First-principles data

Task: estimate the r2SCAN result for intermetallic Sc5Pd4Cu in P4/mmm.
Answer: width of hyperbolic range 0.00 eV and mean interband ε2 from 800 to 2500 nm 15

Task: estimate the r2SCAN result for intermetallic Sc3Pt3Al8 in C2/m.
Answer: width of hyperbolic range 0.00 eV and mean interband ε2 from 800 to 2500 nm 39